Simulation summary

r2SCAN predicts that rock salt Al0.67Sc0.33N with P on 8.33% of the anion sites (stress-free, one quasi-random Al32Sc16P4N44 cell) (remark: not checked against measurements) has an a of 4.327 Å. r2SCAN+rVV10 gives an unsupported 6-cation-layer (001) slab cleaved from ferroelectric o-Hf0.5Zr0.5O2 (Pca21) (polar axis c, Hf and Zr in alternate planes, with 2 × (F⁻ added on the positive face and O replaced by F on the negative face) per 26 Å² cell, faces named by its polarization as cut) (remark: not checked against measurements; the film left that phase as it relaxed, and what it became depends on the search) an excess stress per surface in the direction of the 5.04 Å cell edge (positive values tensile) of -0.52 N/m, a surface excess stress per side of the slab, at right angles to the 5.04 Å cell axis (negative if compressive) of 0.96 N/m and an excess shear stress per face along the 5.04 Å cell edge (absolute value) of 0.99 N/m. HSE06 + one-dimensional multiphonon theory predicts that V_O in monoclinic IGZO (No. 10) (with its cations ordered, on the O site with 3 In + 1 Zn neighbours at a mean 2.12 Å, net spin 1 μB at charge +1 and 0 μB at charge 0, in a metastable form at charge 0) (remark: one charge is never the lowest (negative U); one vibration describes it poorly; depends on where the coupling is taken; such values missed their lab check badly, and real capture can be far faster) has a hole capture cross-section σp at 300 K via direct multiphonon emission, defect charge q = 0 before capture of 6.1e-23 cm², a hole capture cross-section σp at 150 K via direct multiphonon emission, defect charge q = 0 before capture of 5.1e-24 cm², a hole capture cross-section σp at 450 K via direct multiphonon emission, defect charge q = 0 before capture of 4.6e-22 cm², a hole capture coefficient Cp at 300 K by direct multiphonon capture, initial charge state 0 of 5e-16 cm³/s and an activation energy of the hole capture cross section near 300 K for charge state 0 of 0.12 eV. RPBE//rev-vdW-DF2 predicts that SiHOC(CH3)(CHC(CH3)(O)) adsorbed on Cu(111) (remark: the same calculation in rev-vdW-DF2 missed its lab check) has a formation energy ΔEf with respect to gaseous CH4, H2O, SiH4 and H2 of 6.73 eV. ωB97M-V//ωB97X-D3(BJ) gives the gas-phase dissociation WCl5(OH) → WCl5 + OH (remark: not checked against measurements) a 0 K bond dissociation energy of 2.69 eV. r2SCAN+rVV10 gives monoclinic (P21/c) ZrO2 with Gd on 12.5% of the cation sites, Ti on 6.25% of the cation sites and compensating vacancies on 3.12% of the O sites (stress-free, one quasi-random Zr26Gd4Ti2O62 cell) a lattice parameter β of the monoclinic cell of 98.9 degrees and a V per cation of 35.45 Å³. ωB97X-D3(BJ) gives the transition state of the gas-phase protolysis B(CH3)3 + HCl → BCl(CH3)2 + CH4 (singlet path) a magnitude of the imaginary vibrational frequency of 1002 cm-1, a B–H distance for the extra bond between the two reactants of 1.48 Å, a MBO of the extra B–H bond between the two reactants of 0.16 and a Hirshfeld charge of the first reactant fragment of 0.04 e. r2SCAN-D4//ωB97X-D3(BJ) predicts that the gas-phase dissociation GaMe3(AsH3) → GaMe2(AsH3) + CH3 (remark: not checked against measurements) has a 0 K bond dissociation energy of 2.95 eV.